formula & space group & system & lab value & method & remark & result \\
\hline
Li$_{4}$HfCO$_{6}$ & #5 & under 16 GPa pressure & - & r2SCAN+SOC & - & volume 9 Å³ per atom \\
wurtzite CuI & #186 & - & CuI (F-43m): band gap 3.0 eV (approximate) & r2SCAN0 & - & calculated band gap 3.6 eV \\
Zr$_{2}$SSe$_{2}$Te & #156 & uniaxial [1-100] strain of +2% & - & GGA-PBEsol & - & density of states within about 0.4 eV of the Fermi level 0.457 states/eV per atom \\
KLiTa$_{2}$O$_{6}$ & #146 & - & - & GGA-PBEsol & doubtful: the cell is unstable against strain in DFT & elastic constant C11 166.3 GPa; elastic constant C12 10.20 GPa; elastic constant C13 33.05 GPa; elastic constant C33 215.7 GPa; elastic constant C44 -137.1 GPa \\
LiAg2Sn & Fm-3m & on the lattice of LiPd2Sn & - & BLYP & - & density of states within about 0.2 eV of the Fermi level 0.225 states/eV per atom; mean Fermi velocity 12.10 10⁵ m/s; shear modulus (Hill average) 21.33 GPa; Young's modulus (Hill average) 60.02 GPa; elastic constant C11 117.5 GPa; elastic constant C12 103.2 GPa \\
PbZn$_{3}$S$_{4}$ & #160 & - & - & GGA-PBE & - & hole mass (harmonic mean over directions) 0.997 m_e \\
ZrCl$_{4}$ & #13 & (001)-plane biaxial strain: -3.6%, cell clamped out of plane & - & PET-OMat-S+D3(BJ) (machine-learned potential) & - & energy relative to the unstrained cell 6.804 meV/atom; mean in-plane stress, positive in tension -1.280 GPa \\
La2NiSnO6 & P4/mmm & at 6 GPa & - & GGA-PBEsol & - & net moment 0.1 μB per atom \\